[r2SCAN on r2SCAN+rVV10 geometries] a free-standing (001) film of 6 cation layers cut from polar orthorhombic (Pca21) Hf0.5Zr0.5O2, polar axis c, Hf and Zr in alternate planes, 1×2 cell, with 2 × (OH⁻ added on the positive face and H⁺ added on the negative face), doped with 1 N for O and 1 F for O per 53 Å² cell, dopants in the middle layers (remark: not checked against measurements; sensitive to the arrangement of H; its sign can depend on which middle layer the dopants took): change on doping in the vacuum-level step (polarization's positive face minus polarization's negative face) = -0.25 eV